Compound & Case & Theory & Remark & NQCC C_Q for ¹⁷O [MHz] \\
\hline
amorphous indium-gallium oxide (3:1 In:Ga) & O atom (bonded to 2 In and 1 Ga; 2.56 Å from the defect) at an O vacancy (charge +2; the missing O was bonded to 3 In and 1 Ga; nearest metals Ga at 2.0 Å, In at 2.3 Å, In at 2.7 Å, In at 2.8 Å and In at 3.1 Å) & HSE06 on r2SCAN geometries & such values missed their lab check; a learned potential made the glass & 6.29 \\
In-Ga-Zn oxide (amorphous, 1:2:1 metal atomic ratio) & O atom (bonded to 1 In, 1 Ga and 1 Zn; 2.78 Å from the defect) at an O vacancy (charge +2; the missing O was bonded to 2 Ga and 1 Zn; nearest metals Ga at 2.5 Å, Zn at 2.7 Å, Ga at 2.7 Å, Ga at 2.9 Å and Ga at 3.1 Å) & HSE06 on r2SCAN geometries & such values missed their lab check; a learned potential made the glass & 4.61 \\